First-principles data

- 4H-SiC, Mo$_\text{C}$ center, 4H polytype, hexagonal (h) C site, charge +2, Mo relaxed off the site, like an interstitial beside a vacancy, no free-carrier scattering, 1e20 defects/cm³, averaged over directions: r2SCAN + T-matrix and Boltzmann transport (remark: this method missed its lab check on dopants that give free carriers; the defect's scattering is probably a little low) lattice thermal conductivity at 300 K with defect scattering from force-constant changes only 158 W m⁻¹ K⁻¹